With HSE06, we obtain for a Cr dopant on a Si site in beta-silicon nitride [No. 176] (charge -1, spin 3/2, about Cs symmetry, nucleus: N with 2 Si at 1.70 Å and 1 Cr at 1.89 Å, 1.89 Å from the atom with the most spin) an isotropic part of the nitrogen-14 hyperfine tensor of -5.05 MHz, a nitrogen-14 anisotropic hyperfine parameter (A∥ − a)/2 of -0.28 MHz, an e²Qq/h (¹⁴N) of -1.59 MHz, a quadrupolar asymmetry parameter ηQ of 0.46, an atomic spin population (Voronoi partitioning) of 0.021 electrons and a PAW-sphere s spin population of the atom of -0.005 electrons.
Calculations on a vacancy of Ga in wurtzite GaN [P63mc] (charge -2, spin 1/2, about Cs symmetry, nucleus: N with 3 Ga at 1.84 to 1.85 Å, 3.53 Å from the atom with the most spin, mean of 3 alike) with PBEsol on HSE06 geometries yield an isotropic part of the nitrogen-14 hyperfine tensor of 3.92 MHz, a nitrogen-14 anisotropic hyperfine parameter (A∥ − a)/2 of 3.40 MHz, an e²Qq/h (¹⁴N) of -1.92 MHz and an atomic spin population (Voronoi partitioning) of 0.077 electrons.
With HSE06, we obtain for the vacancy-H pair (V_Al–H_i) in aluminum nitride (charge +1, spin 3/2, about Cs symmetry, nucleus: N with 3 Al at 1.88 to 1.90 Å, with the most spin, mean of 3 alike) (remark: a state with opposed spins is lower; the ground state is unsure) an isotropic part of the nitrogen-14 hyperfine tensor of 8.26 MHz, a nitrogen-14 anisotropic hyperfine parameter (A∥ − a)/2 of 12.5 MHz, an e²Qq/h (¹⁴N) of 5.78 MHz, a quadrupolar asymmetry parameter ηQ of 0.02, an atomic spin population (Voronoi partitioning) of 0.833 electrons and a PAW-sphere s spin population of the atom of 0.019 electrons.